An H atom (of a hydroxyl; nearest O at 1.026 and 1.54 Å; its O has Ga at 1.84 Å (which has 4 O), Zn at 2.14 Å (5 O), In at 2.28 Å (4 O)) at interstitial H (charge -1; as a hydroxyl; nearest metals Ga at 2.4 Å, Ga at 2.6 Å, Zn at 2.6 Å, In at 2.7 Å and In at 2.8 Å) in amorphous In-Ga-Zn oxide (In:Ga:Zn = 5:1:3) was studied in HSE06 on r2SCAN geometries (remark: such values missed their lab check, which had only other elements; a learned potential made the glass; it may ionize in a larger cell; metals trap two of the electrons, and in HSE06 such forms are almost never as stable as charge +1; includes a lasting rearrangement of the glass), where its ²H C_Q equals 0.142 MHz and its quadrupolar asymmetry parameter ηQ equals 0.08.
gaseous CF2CFCF2⁻ (singlet, anion of: pentafluoroallyl radical) was studied in ωB97X-D3(BJ), where its lowest net atomic charge on F from Hirshfeld population analysis equals -0.21 e, its highest q_Hirshfeld among the F atoms equals -0.09 e, its lowest net atomic charge on C from Hirshfeld population analysis equals -0.23 e and its highest q_Hirshfeld among the C atoms equals 0.03 e.
A H–H defect pair (H(i)–H(i)) in α-aluminium oxide (charge +1, spin 1/2, about C1 symmetry, nucleus: O with 1 H at 1.06 Å and 4 Al at 1.91 to 2.15 Å, 2.14 Å from the atom with the most spin) was studied in hybrid DFT (HSE06) (remark: this charge is never the stable one), where its oxygen-17 hyperfine interaction tensor eigenvalue closest to zero equals -30.6 MHz, its ¹⁷O A-tensor eigenvalue of intermediate magnitude equals -30.8 MHz, its largest-magnitude principal value of the ¹⁷O hyperfine tensor equals -88.0 MHz and its core correction A1c to the ¹⁷O Fermi-contact hyperfine coupling equals 15.2 MHz.
An Y vacancy in yttrium monosilicide (Cmcm) was studied in RPBE + dilute-defect thermodynamics with r2SCAN vibrations (remark: the same calculation in r2SCAN missed its lab check on diffusion in compounds), where its log10 ceq (per lattice site) at 400 °C, stoichiometric composition equals -13.8, its lg cd at thermal equilibrium, 400 °C, +0.2 at.% Si off stoichiometry, cd per lattice site equals -6.7 and its lg cd at thermal equilibrium, 400 °C, +0.2 at.% Y off stoichiometry, cd per lattice site equals -25.1.
Within r2SCAN ΔSCF on r2SCAN+rVV10 geometries, a C atom (in C3H7O; bonded to 3 H and C; C-C 1.52 Å) of reacted iPrOH (split into C3H7O (on Al) and H (on N)) on pristine AlN (10-10) facet (coverage 1.08 × 10¹⁴ cm⁻²) (remark: its lab check passed, but had no case like this; other products may be lower) is found to have a C 1s core-level binding energy (CLBE, from the surface's pre-adsorption vacuum level, aligned to one measured peak) of 289.50 eV.
nitrogen vacancy near the Si3N4/Si(111) interface (3.6 Å deep in the a-Si3N4 layer measured from interface 2, bonded to 3 Si) was studied in hybrid DFT (HSE06) (remark: one site in one model; one charge is only metastable; the glass itself may hold the carrier; includes a wider rearrangement of the stack; the carrier is trapped on other atoms nearby; its rebonding leaves an atom further out short of a bond; not converged with the cell's size; this method missed its lab check), where its thermodynamic transition level ε(+2/+1) relative to the Si valence band maximum equals -0.34 eV, its energy from the +2/+1 defect level up to the conduction band minimum of silicon equals 1.47 eV, its +2/+1 trap level above the valence band edge of amorphous Si3N4 equals 0.99 eV, its E_CBM(a-Si3N4) − ε(+2/+1) equals 3.45 eV, its thermodynamic transition level ε(+1/0) relative to the Si valence band maximum equals 1.42 eV and its energy from the +1/0 defect level up to the conduction band minimum of silicon equals -0.30 eV.
FeB-type titanium monosilicide (r²SCAN geometry, b < c < a setting) was studied in LAK + Boltzmann transport with a constant mean free path (remark: the same calculation in r2SCAN missed its lab check; a component's sign depends on the scattering that is assumed), where its ordinary Hall coefficient for B ∥ a and ωcτ ≪ 1 at 295 K (RH < 0 for electrons) equals -8.46 ×10⁻¹⁰ m³/C, its ordinary Hall effect (OHE) coefficient in a weak b-axis magnetic field at 295 K (negative for electrons) equals -22.3 ×10⁻¹⁰ m³/C, its weak-field ordinary Hall constant at 295 K for a c-axis field (positive if hole-like) equals 0.231 ×10⁻¹⁰ m³/C and its directionally averaged low-field Hall coefficient R0 at T = 295 K equals -10.2 ×10⁻¹⁰ m³/C.
Within HISS, interstitial B in zinc-blende SiGe (F-43m) (an ordered alloy, net spin 0 μB at charge +1 and 1 μB at charge 0, in a metastable form at charge 0) (remark: one charge is never the lowest (negative U); such values missed their lab check) is found to have a ΔE_rel at q = +1, initial geometry q = 0 of 0.47 eV.
A Zn atom (neighbours O at 1.99, 2.01, 2.03 and 2.10 Å; H at 1.86 Å; nearest metal Ga at 2.81 Å; 1.86 Å from the defect) at interstitial H (charge 0; as H on metal; nearest metals Zn at 1.9 Å, Zn at 1.9 Å, In at 2.8 Å, In at 3.0 Å and Ga at 3.2 Å) in amorphous In-Ga-Zn oxide (In:Ga:Zn = 2:3:1) was studied in LAK on r2SCAN geometries (remark: a learned potential made the glass; the isotropic part lacks core polarization; this form is never the stable one in HSE06), where its A_iso(⁶⁷Zn) equals -27.3 MHz, its principal ⁶⁷Zn hyperfine coupling constant of smallest magnitude equals -15.4 MHz, its zinc-67 principal hyperfine parameter A of intermediate magnitude equals -24.4 MHz and its ⁶⁷Zn hyperfine principal value (largest in magnitude) equals -42.2 MHz.
Within rev-vdW-DF2, CH adlayer on the Al/Sc-terminated Al3Sc(111) surface (1.16 nm² of surface per periodic cell) is found to have a Φ at 0.9 adsorbates per nm² of 4.45 eV, an average Bader charge per adsorbate at a coverage of 0.9 nm⁻² of -1.81 e, a Φ at 3.4 adsorbates per nm² of 3.91 eV and an average Bader charge per adsorbate at a coverage of 3.4 nm⁻² of -2.20 e.
A C–O defect pair (C(Si)–O(N)) in beta-trisilicon tetranitride (P63/m) (charge 0, Cs symmetry, atom: the defect's C, with 3 N as neighbours) was studied in DFT (r2SCAN), where its Einstein frequency along the stiffest axis (all other atoms fixed) equals 978 cm⁻¹, its Einstein wavenumber along the intermediate principal axis (all other atoms fixed) equals 882 cm⁻¹ and its Einstein-oscillator wavenumber ν̃_E for one atom vibrating along its axis of smallest force constant in an otherwise rigid lattice equals 390 cm⁻¹.
Within RPBE + transition-state theory with a kT/h prefactor, an O vacancy near the interface of Al2O3 on GaN(0001) (4.8 Å into the amorphous Al2O3 from interface 1, the Ga face, (0001), of GaN against Al2O3, total charge 0, reaction: the O vacancy + H2 → 2 H on its cations) (remark: one path at one site in one model; not checked against measurements) is found to have a lg(kf/s⁻¹), ZPE-corrected, at 125 °C of -0.1, a lg(kf/s⁻¹), ZPE-corrected, at 400 °C of 5.5, a log10 kr (s⁻¹, ZPE-corrected, T = 125 °C) of -10.6 and a log10 kr (s⁻¹, ZPE-corrected, T = 400 °C) of -0.8.